First-principles data

At the rVV10 level, TaMoSe₄ (Cm) shows an E_f of -0.66 eV atom⁻¹.

According to PBEsol, ZrV₃ (Fm3̄m) (remark: doubtful: it includes the strain energy of another functional's geometry) has an E_f of 0.20 eV atom⁻¹.

According to SCAN, Ru4Ir (P-3m1) has a density of states within about 0.4 eV of the Fermi energy of 0.800 states/eV per atom.

According to PBEsol, a (100) surface slab of Te (tellurium) (with a thickness of about 11 Å) has a work function of 4.64 eV.

When bulk GaAs (F-43m) is measured, the band gap is 1.42 eV (300 K, bulk). According to HSE06@PBE, ZB gallium arsenide(110) surface (d_slab = 16.3 Å) has a calculated direct band gap of 1.310 eV.

According to HSE06@PBE, the (100) surface of GaNbO₄ (gallium niobate) (I4̄m2) (d_slab = 7.6 Å) has a CBM depth below vacuum of 3.50 eV.

At the HSE06 level, In₃P₂Sb(010) surface (Imm2) (d_slab = 12.9 Å) shows a VBM depth below vacuum of 4.96 eV.

According to PBEsol, Ru₂NiAl₃(100) surface (Cmmm) (d_slab = 6.2 Å) has an average nearest-neighbor distance of 2.519 Å, a slab thickness between the outermost nuclei of 4.172 Å and a shortest interatomic distance d_min of 2.442 Å.

According to LDA, ScCu₃In₂O₆(010) surface (C2/m) (d_slab = 14.8 Å) has a calculated bandgap of 0.62 eV.

According to PBE, a neutral monovacancy in germanium-I (periodic cell with 32 atoms) has a density of states within about 0.4 eV of the Fermi energy of 0.232 states/eV per atom.

At the PBEsol level, ordered Sn₀.₆₂₅Si₀.₃₇₅ (P4̄3m) shows an average volume per atom of 29.2 Å^3/atom.

According to LDA, the (100) surface of Hf2Ni2Al (P4/mbm) (3.5 Å film) has a density of states within about 0.2 eV of the Fermi energy of 0.988 states/eV per atom.

At the PBEsol level, neutral antisite tungsten on the niobium sublattice in NbWMo (P3m1) (periodic cell with 27 atoms) shows a density of states within about 0.4 eV of the Fermi energy of 0.486 states/eV per atom.

According to r2SCAN, rutile germanium dioxide(110) surface (d_slab = 9.4 Å) has an average nearest-neighbor distance of 1.841 Å, a slab thickness between the outermost nuclei of 8.684 Å and a shortest interatomic distance d_min of 1.792 Å.

According to PBE, neutral antisite aluminum on the gallium sublattice (site 1 of 3) in InGa₃Al₂N₆ (Cm) (periodic cell with 24 atoms) has a calculated largest energy gap near the Fermi level of 1.673 eV and a calculated electronic gap between occupied and empty levels of 1.673 eV.

According to PET-OMat-S (machine-learned potential), MgHgZnTe₃(112̄0) surface (P3m1) (d_slab = 11.2 Å) has a γ_surf of 0.19 J/m².